AsF₈MgO₂V (Cm, no. 8), on the lattice of MgNbVO2F8 by GW (G0W0 from r2SCAN) => calculated lowest direct bandgap 6.286 eV
B19 PtTi (Pmma, no. 51), +4.5% uniaxial strain along [001] by BLYP => lowest zone-center optical phonon frequency (negative if imaginary) 40.48 cm-1
LiYSe2 (R-3m) by WC => calculated lowest direct bandgap 2.567 eV
AsCaIr (P-6m2, no. 187) by LDA (remark: doubtful: it includes the strain energy of another functional's geometry) => E_f -0.64 eV/atom
CsErS₂ (R-3m, no. 166), -2.4% biaxial strain in the (0001) plane by HSE06 (remark: doubtful: the run may have ended in a false, metastable or unconverged electronic or spin state) => maximum local spin moment 2.932 Bohr magnetons
B₂PSb (I-42d, no. 122) by r²SCAN => E_f -0.02 eV/atom
CuPt-ordered InGaP2 (R3m), +3% biaxial strain in the (10-10) plane by GGA-PBEsol => calculated lowest direct bandgap 0.278 eV [experiment: unstrained Ga0.5In0.5P (CuPt-ordered, R3m): band gap 1.85 eV (298 K, ordered alloy, smallest gap observed)]
Cu₃Sn (P6₃/mmc, no. 194), -1% biaxial strain in the (0001) plane by PET-OMAD-S (machine-learned potential) => E_strained − E_unstrained 1.221 meV atom⁻¹, average in-plane normal stress (+ tensile, − compressive) -1.413 GPa
Mg3Ca (Fm-3m) by vdW-DF-cx => cell volume per atom 25.7 Å3/atom
trigonal barium disilicide, +1.5% biaxial strain in the (0001) plane by GGA-PBEsol => basal-plane ρλ 16.81 10⁻¹⁶ Ω m², ρλ along the c-axis 25.95 10⁻¹⁶ Ω m², E_strained − E_unstrained 4.229 meV atom⁻¹, average in-plane normal stress (+ tensile, − compressive) 1.672 GPa
zinc-blende ZnS (F-43m), +2% uniaxial strain along [001], other dimensions held by HSE06 => calculated VBM–CBM gap 3.26 eV [experiment: unstrained ZnS (sphalerite, F-43m): band gap 3.6 eV]
Pd2Fe7 (P-31m) by PET-OMat-S (machine-learned potential) => E_f 0.10 eV/atom
HfN₂Ni (I4₁/amd, no. 141) by HSE06 (remark: not the ground state; doubtful) => E_f -0.72 eV/atom
ordered Hf₀.₂₅Zr₀.₅Ti₀.₂₅N (Pmm2, no. 25) by PET-OMat-S (machine-learned potential) => bulk modulus B 242 GPa
ordered Ta₀.₅Nb₀.₅GeSi (C2/m, no. 12) by r²SCAN => density of electronic states g(E) within roughly 0.2 eV on either side of the Fermi level 0.273 states/eV per atom, directionally averaged bare plasma frequency 5.502 eV, (ρλ)_avg over directions 13.67 10⁻¹⁶ Ω m²
Na6OSe2 (P-3m1) by GGA-PBEsol => cell volume per atom 20.0 Å3/atom